First-principles data

Calculations on the gas-phase dissociation Rh(CO)(PMe3) → Rh(PMe3) + CO with ωB97M-V//ωB97X-D3(BJ) (remark: not checked against measurements) yield a BDE at 0 K of 1.63 eV.

Calculations on Rh(CH3)(CO)2* → Rh(CO)2* + CH3* on Rh(111) with rev-vdW-DF2 (remark: this method puts whole depositions too far uphill) yield a reaction energy E_rxn, non-interacting separate adsorbates of -0.12 eV.

With DFT (LDA), we obtain for sphalerite-structure AlN:(Mg,Zr) with 8.33 at.% Mg and 8.33 at.% Zr relative to all cations (relaxed lattice parameters and positions (zero stress), one Al40Mg4Zr4N48 SQS, no configurational averaging) (remark: not checked against measurements) a cell parameter a of 4.417 Å.

With ωB97M-V//r2SCAN+rVV10, we obtain for the reaction [C2F3O2]* + Ru(tmm)(CO)3 → [C2F3O2]Ru(tmm)(CO)2* + CO (Ru(tmm)(CO)3 = tricarbonyl(trimethylenemethane)ruthenium) at a full inhibitor layer of CF3COOH (bound by CF3COOH + NH2* → C2O2F3* + NH3; 3.4 per nm²), less one molecule per cell, on a-Si3N4 with 4.3 NH2/nm² and 4.3 NH/nm² (1.16 nm² supercell) (remark: not checked against measurements; an unconfirmed saddle; its edge-sharing tetrahedra may be unusually reactive; one patch of a glass that a learned potential made; the slab has a lower form) an E_TS relative to the separated reactants of 0.95 eV and an activation energy E_a referenced to the adsorbed state of 1.73 eV.

With rev-vdW-DF2, we obtain for an ordered monolayer of the silanetriol C8H20O3Si (O-H* + R-Si(OH)3 → O-Si(OH)2R* + H2O, R = octyl) on 4H-SiC(0001), with one OH on each top Si atom (4.88 molecules per nm², 2 per cell) (remark: this kind of calculation missed its lab check; on the hexagonally stacked one of this polytype's two terraces; such tilts were far too large; the silanes aren't cross-linked) a mean tilt angle θ of the tails relative to the surface normal of 29 deg.

Calculations on fluorine substituting for oxygen in amorphous indium gallium zinc oxide (In:Ga:Zn = 2:2:1) with HSE06 (relaxed in HSE06) (remark: a learned potential made the glass; not checked against measurements; some sites trap no further electrons; some of its traps are shallow in r2SCAN, and may ionise in a larger cell) yield a site-to-site variation (standard deviation) of the +1/-1 defect level of 0.26 eV.

Calculations on Cl solute atom at the [1-10]-axis Σ11 symmetric tilt CSL boundary on the (332) plane of fcc Cu (area per solute atom of 1.20 nm²) with DFT-r2SCAN (remark: only its sign was checked against measurements) yield a free-surface minus interface segregation energy per solute atom (Rice-Wang, negative = embrittling), with the solute at its as-cleaved surface site of -2.06 eV and a Δ(2γ_int), solute left at its as-cleaved site of -0.28 J/m^2.

With r2SCAN+rVV10, we obtain for a-HfO2 (6.7 OH/nm²) with 3.3 HF/nm² adsorbed (1.20 nm² surface cell) (remark: a rebuilt layer, which a real surface needn't reach; one patch of a glass that a learned potential made) an average Bader charge on added H atoms coordinated to 1 O of 0.63 e and an average H–O bond length of added H bonded to 1 O of 0.975 Å.

Calculations on a Pca2_1 ZrO2 (010) slab in vacuum (6 cation layers) (c as polar axis, peroxo groups on both surfaces from 2 additional O per 27 Å² on each) with r2SCAN+rVV10 (remark: not checked against measurements; rough) yield an energy of an S = 1 state with respect to the S = 0 state of 3.2 eV.

With r2SCAN-D4//ωB97X-D3(BJ), we obtain for the dissociative attachment of a free electron to PtF5 (gas phase, products PtF4⁻ and F) (remark: not checked against measurements) a thermochemical threshold at 0 K of -3.16 eV.

Calculations on a coherent rutile TiO2/ZrO2 multilayer with periodic (110) stacking (1 and 3 cation planes in turn, stress-free, space group Pm, the ideal rutile cell's axes a ≤ b, single domain at 0 K and fixed strain) with r2SCAN+rVV10 with PBEsol's Born charges and ε∞ (remark: this method missed its lab check; the cell is polar, so this may be a frozen ferroelectric's response; undoped rutile TiO2 comes out much too soft) yield an average static permittivity ⟨ε_s⟩ of 35.6, a cross-plane static dielectric constant κ of 39.4, an ε_a(0) of 37.2, an ε_b(0) of 37.2 and a c-axis static κ of 32.4.

With DFT-r2SCAN, we obtain for rhombohedral alumina [#167] (corundum phase, relaxed shear deformation on the (01-12) plane in the [0-111] direction) a d(Al–O) of the most stretched bond at shear strain γ = 17.5% of 2.147 Å, a d(Al–O) of the most stretched bond at shear strain γ = 18.4% of 2.194 Å, a d(Al–O) of the most stretched bond at shear strain γ = 18.8% of 2.235 Å, a d(Al–O) of the most stretched bond at shear strain γ = 19.2% of 2.595 Å and a d(Al–O) of the most stretched bond at shear strain γ = 21% of 2.827 Å.